First-principles data

Q: What does r2SCAN give for WZr3Sc4N8 (R-3m)?
A: The net spin moment is 0.0 Bohr magnetons per atom.

Q: What does r2SCAN give for Al13Cu2Ni12Ge2 (P4/m)?
A: The net spin moment is 0.0 Bohr magnetons per atom.